Simulation summary

1. TaPd5 (Cmmm), +2.4% biaxial strain in the (010) plane: MACE-MPA-0 (machine-learned potential) energy difference ΔE with respect to the unstrained lattice 12.09 meV/atom, mean in-plane normal stress in the tension-positive convention 4.850 GPa
2. BiSeBr (P63mc), +2.25% biaxial strain in the (0001) plane: rVV10 energy difference ΔE with respect to the unstrained lattice 5.742 meV/atom, mean in-plane normal stress in the tension-positive convention 1.237 GPa